Crystal & Case & Method & Remark & Infrared intensity per cell, sum of the two in-plane polarizations [km/mol] \\
\hline
α-cristobalite SiO2(101) with a single-silanol density of 4.9 nm⁻² & band of the O-H stretch of weakly hydrogen-bonded OH bonded to Si (the higher in wavenumber of 2 such; 2 modes per cell) at the reacting site before the step O-H* + Hf(MeCp)2Me(OMe) → O-Hf(MeCp)2Me* + MeOH, 1.6 nm² surface cell & DFT (PBEsol) & not checked against measurements; rough, from few k-points & 810 \\